Nd<sub>3</sub>K<sub>3</sub>P<sub>4</sub>S<sub>16</sub> (space group C2/c, No. 15); r2SCAN+rVV10; number of electrons in occupied 3p states per K atom 6.0; VBM-referenced center of mass of the occupied K 3p partial DOS -12.57 eV; number of electrons in occupied 5d states per Nd atom 1.8; number of electrons in occupied 3p states per P atom 2.8; number of electrons in occupied 3p states per S atom 4.6; VBM-referenced center of mass of the occupied S 3p partial DOS -2.07 eV
AlCuHf (space group P-6m2, No. 187); r²SCAN; number of electrons in occupied 5d states per Hf atom 3.2; barycentre of the filled part of the Hf 5d band referenced to the Fermi energy -2.14 eV; number of electrons in occupied 3d states per Cu atom 9.6; barycentre of the filled part of the Cu 3d band referenced to the Fermi energy -3.43 eV; number of electrons in occupied 3p states per Al atom 2.6; barycentre of the filled part of the Al 3p band referenced to the Fermi energy -2.74 eV
SnRh<sub>2</sub>Y<sub>5</sub> (space group I4/mcm, No. 140); r²SCAN; number of electrons in occupied 5p states per Sn atom 3.3; barycentre of the filled part of the Sn 5p band referenced to the Fermi energy -2.18 eV
cubic Cu<sub>3</sub>B<sub>7</sub>O<sub>13</sub>Br boracite; r2SCAN+U; number of electrons in occupied 3d states per Cu atom 9.2; VBM-referenced center of mass of the occupied Cu 3d partial DOS -3.95 eV; number of electrons in occupied 2p states per B atom 1.0; VBM-referenced center of mass of the occupied B 2p partial DOS -6.52 eV; number of electrons in occupied 2p states per O atom 4.9; VBM-referenced center of mass of the occupied O 2p partial DOS -4.40 eV
Zr3CN2 (space group P-3m1); r²SCAN; number of electrons in occupied 4d states per Zr atom 2.5; barycentre of the filled part of the Zr 4d band referenced to the Fermi energy -4.14 eV; number of electrons in occupied 2p states per C atom 3.3; barycentre of the filled part of the C 2p band referenced to the Fermi energy -3.45 eV; number of electrons in occupied 2p states per N atom 4.2; barycentre of the filled part of the N 2p band referenced to the Fermi energy -5.10 eV
TlMnCl<sub>3</sub> (thallium manganese chloride) (space group Pnma, No. 62); r2SCAN+U; number of electrons in occupied 6s states per Tl atom 2.0; VBM-referenced center of mass of the occupied Tl 6s partial DOS -2.78 eV; number of electrons in occupied 6p states per Tl atom 0.7; number of electrons in occupied 3d states per Mn atom 5.2; VBM-referenced center of mass of the occupied Mn 3d partial DOS -2.47 eV; number of electrons in occupied 3p states per Cl atom 5.6
LBO (lithium triborate); r²SCAN; number of electrons in occupied 2p states per B atom 1.1; VBM-referenced center of mass of the occupied B 2p partial DOS -5.06 eV; number of electrons in occupied 2p states per O atom 4.9; VBM-referenced center of mass of the occupied O 2p partial DOS -3.11 eV
AlCrTiC (space group P6<sub>3</sub>mc, No. 186); r²SCAN; number of electrons in occupied 2p states per C atom 3.3; barycentre of the filled part of the C 2p band referenced to the Fermi energy -4.29 eV
SnPtGe (space group F-43m, No. 216); r²SCAN; number of electrons in occupied 5d states per Pt atom 9.0; barycentre of the filled part of the Pt 5d band referenced to the Fermi energy -4.27 eV; number of electrons in occupied 5s states per Sn atom 1.4; barycentre of the filled part of the Sn 5s band referenced to the Fermi energy -7.81 eV; number of electrons in occupied 5p states per Sn atom 2.4; barycentre of the filled part of the Sn 5p band referenced to the Fermi energy -4.37 eV
Ca2Cu (space group Pnma); r²SCAN; number of electrons in occupied 3d states per Cu atom 9.9; barycentre of the filled part of the Cu 3d band referenced to the Fermi energy -2.82 eV
VNbO<sub>4</sub> (space group C2/c, No. 15); r2SCAN+U; number of electrons in occupied 4d states per Nb atom 2.5; VBM-referenced center of mass of the occupied Nb 4d partial DOS -5.87 eV; number of electrons in occupied 3d states per V atom 3.1; VBM-referenced center of mass of the occupied V 3d partial DOS -2.61 eV; number of electrons in occupied 2p states per O atom 4.9; VBM-referenced center of mass of the occupied O 2p partial DOS -4.65 eV
Ti<sub>14</sub>MgO<sub>25</sub> (space group C2/c, No. 15); r2SCAN+U; number of electrons in occupied 3d states per Ti atom 2.0; VBM-referenced center of mass of the occupied Ti 3d partial DOS -4.71 eV; number of electrons in occupied 2p states per O atom 5.0; VBM-referenced center of mass of the occupied O 2p partial DOS -5.33 eV
GaCu<sub>2</sub>La (space group P6<sub>3</sub>/mmc, No. 194); r²SCAN; number of electrons in occupied 5d states per La atom 2.2; barycentre of the filled part of the La 5d band referenced to the Fermi energy -2.03 eV; number of electrons in occupied 4f states per La atom 0.2; barycentre of the filled part of the La 4f band referenced to the Fermi energy -1.82 eV; number of electrons in occupied 3d states per Cu atom 9.7; barycentre of the filled part of the Cu 3d band referenced to the Fermi energy -3.37 eV
TlAu<sub>5</sub>K<sub>3</sub> (space group Imma, No. 74); r²SCAN; number of electrons in occupied 3p states per K atom 6.0; barycentre of the filled part of the K 3p band referenced to the Fermi energy -15.10 eV; number of electrons in occupied 5d states per Au atom 9.8; barycentre of the filled part of the Au 5d band referenced to the Fermi energy -4.17 eV; number of electrons in occupied 6s states per Tl atom 1.5; barycentre of the filled part of the Tl 6s band referenced to the Fermi energy -6.45 eV
CrZr<sub>10</sub>Sb<sub>5</sub> (space group I422, No. 97); r²SCAN; number of electrons in occupied 4d states per Zr atom 3.2; barycentre of the filled part of the Zr 4d band referenced to the Fermi energy -1.72 eV; number of electrons in occupied 3d states per Cr atom 4.9; barycentre of the filled part of the Cr 3d band referenced to the Fermi energy -1.95 eV; number of electrons in occupied 5s states per Sb atom 1.5; barycentre of the filled part of the Sb 5s band referenced to the Fermi energy -10.30 eV
Ga<sub>4</sub>IrSr (space group Pmma, No. 51); r²SCAN; number of electrons in occupied 5d states per Ir atom 8.1; barycentre of the filled part of the Ir 5d band referenced to the Fermi energy -3.21 eV; number of electrons in occupied 4s states per Ga atom 1.2; barycentre of the filled part of the Ga 4s band referenced to the Fermi energy -6.26 eV; number of electrons in occupied 4p states per Ga atom 2.2; barycentre of the filled part of the Ga 4p band referenced to the Fermi energy -3.26 eV
In<sub>9</sub>La<sub>2</sub>Sr (space group P4/mmm, No. 123); r²SCAN; number of electrons in occupied 5p states per In atom 1.9; barycentre of the filled part of the In 5p band referenced to the Fermi energy -2.42 eV
CsTc(O2)2NCl (space group P212121); r²SCAN; number of electrons in occupied 5p states per Cs atom 6.0; VBM-referenced center of mass of the occupied Cs 5p partial DOS -6.62 eV; number of electrons in occupied 4d states per Tc atom 4.5; VBM-referenced center of mass of the occupied Tc 4d partial DOS -4.43 eV; number of electrons in occupied 2p states per O atom 4.3; VBM-referenced center of mass of the occupied O 2p partial DOS -3.89 eV
GaInPb<sub>2</sub>S<sub>5</sub> (space group Cmc2<sub>1</sub>, No. 36); r²SCAN; number of electrons in occupied 4s states per Ga atom 1.0; VBM-referenced center of mass of the occupied Ga 4s partial DOS -7.61 eV; number of electrons in occupied 4p states per Ga atom 1.7; number of electrons in occupied 3p states per S atom 4.7; VBM-referenced center of mass of the occupied S 3p partial DOS -2.35 eV
GaAuV (space group C2/m, No. 12); r²SCAN; number of electrons in occupied 3d states per V atom 4.0; barycentre of the filled part of the V 3d band referenced to the Fermi energy -1.67 eV; number of electrons in occupied 5d states per Au atom 9.5; barycentre of the filled part of the Au 5d band referenced to the Fermi energy -5.50 eV; number of electrons in occupied 4s states per Ga atom 1.3; barycentre of the filled part of the Ga 4s band referenced to the Fermi energy -7.04 eV
Rb<sub>3</sub>NaB<sub>2</sub>O<sub>6</sub> (space group P-3m1, No. 164); r²SCAN; number of electrons in occupied 4p states per Rb atom 6.0; VBM-referenced center of mass of the occupied Rb 4p partial DOS -8.94 eV; number of electrons in occupied 2p states per B atom 1.0; VBM-referenced center of mass of the occupied B 2p partial DOS -3.34 eV; number of electrons in occupied 2p states per O atom 4.9; VBM-referenced center of mass of the occupied O 2p partial DOS -1.91 eV
ZnY<sub>2</sub>Si<sub>2</sub> (space group C2/m, No. 12); r²SCAN; number of electrons in occupied 4d states per Y atom 2.3; barycentre of the filled part of the Y 4d band referenced to the Fermi energy -2.16 eV; number of electrons in occupied 3d states per Zn atom 9.9; barycentre of the filled part of the Zn 3d band referenced to the Fermi energy -7.85 eV; number of electrons in occupied 3p states per Si atom 3.2; barycentre of the filled part of the Si 3p band referenced to the Fermi energy -3.02 eV
InBa<sub>6</sub>N (space group C2/m, No. 12); r2SCAN+rVV10; number of electrons in occupied 5p states per Ba atom 6.0; barycentre of the filled part of the Ba 5p band referenced to the Fermi energy -14.34 eV; number of electrons in occupied 5s states per In atom 1.7; barycentre of the filled part of the In 5s band referenced to the Fermi energy -4.81 eV; number of electrons in occupied 5p states per In atom 3.2; barycentre of the filled part of the In 5p band referenced to the Fermi energy -0.75 eV
MoTl<sub>2</sub>Cl<sub>2</sub>F<sub>4</sub> (space group C2/m, No. 12); r2SCAN+U; number of electrons in occupied 6s states per Tl atom 1.9; VBM-referenced center of mass of the occupied Tl 6s partial DOS -3.03 eV; number of electrons in occupied 6p states per Tl atom 0.5; VBM-referenced center of mass of the occupied Tl 6p partial DOS -3.36 eV; number of electrons in occupied 4d states per Mo atom 3.6; VBM-referenced center of mass of the occupied Mo 4d partial DOS -3.74 eV
InSr<sub>3</sub>Ba<sub>12</sub> (space group P4/mmm, No. 123); r²SCAN; number of electrons in occupied 5p states per Ba atom 6.0; barycentre of the filled part of the Ba 5p band referenced to the Fermi energy -14.80 eV; number of electrons in occupied 5s states per In atom 1.7; barycentre of the filled part of the In 5s band referenced to the Fermi energy -4.84 eV; number of electrons in occupied 5p states per In atom 3.6; barycentre of the filled part of the In 5p band referenced to the Fermi energy -0.83 eV
Hg<sub>2</sub>YKF<sub>8</sub> (space group Pmmm, No. 47); r²SCAN; number of electrons in occupied 2p states per F atom 5.7; VBM-referenced center of mass of the occupied F 2p partial DOS -2.03 eV
Sc<sub>6</sub>CAs<sub>2</sub> (space group P2<sub>1</sub>/c, No. 14); r²SCAN; number of electrons in occupied 4p states per As atom 4.1; barycentre of the filled part of the As 4p band referenced to the Fermi energy -3.74 eV
YBa<sub>2</sub>HO<sub>3</sub> (space group P4/nmm, No. 129); r²SCAN; number of electrons in occupied 5p states per Ba atom 5.9; VBM-referenced center of mass of the occupied Ba 5p partial DOS -11.07 eV; number of electrons in occupied 4d states per Y atom 1.4; VBM-referenced center of mass of the occupied Y 4d partial DOS -1.71 eV; number of electrons in occupied 2p states per O atom 5.2; VBM-referenced center of mass of the occupied O 2p partial DOS -1.16 eV
AlFeCoO<sub>4</sub> (space group P4<sub>1</sub>, No. 76); r2SCAN+U; number of electrons in occupied 2p states per O atom 5.2; VBM-referenced center of mass of the occupied O 2p partial DOS -3.54 eV
LaAgGeTe3 (space group P21/m); r2SCAN+rVV10; number of electrons in occupied 4d states per Ag atom 9.9; VBM-referenced center of mass of the occupied Ag 4d partial DOS -4.29 eV; number of electrons in occupied 5d states per La atom 1.9; number of electrons in occupied 4f states per La atom 0.2; VBM-referenced center of mass of the occupied La 4f partial DOS -1.37 eV; number of electrons in occupied 4s states per Ge atom 1.9
Ba2AcNpS6 (space group P21/c); r2SCAN+rVV10; number of electrons in occupied 5f states per Np atom 3.9; VBM-referenced center of mass of the occupied Np 5f partial DOS -1.09 eV; number of electrons in occupied 3p states per S atom 4.8; VBM-referenced center of mass of the occupied S 3p partial DOS -1.77 eV
AlGaCs<sub>2</sub>Se<sub>4</sub> (space group C2, No. 5); r2SCAN+rVV10; number of electrons in occupied 5p states per Cs atom 6.0; VBM-referenced center of mass of the occupied Cs 5p partial DOS -7.88 eV; number of electrons in occupied 4s states per Ga atom 1.0; VBM-referenced center of mass of the occupied Ga 4s partial DOS -6.64 eV; number of electrons in occupied 4p states per Ga atom 1.8; number of electrons in occupied 3p states per Al atom 1.7